Simulation summary

At the RPBE on r2SCAN geometries level, glide on (110) with slip vector 1/2[1-11] in cubic W [Im-3m, No. 229] (under 2% compressive biaxial strain in the plane) (remark: not checked against measurements) shows an unstable stacking energy, atoms relaxed only perpendicular to the fault plane of 1647 mJ/m².
At the LDA on r2SCAN geometries level, glide on (111) with slip vector 1/2[1-10] in cubic GaSb [F-43m, No. 216] (in the shuffle set, under 2% tensile biaxial strain in the plane) (remark: not checked against measurements) shows an unstable stacking energy, atoms relaxed only perpendicular to the fault plane of 944 mJ/m².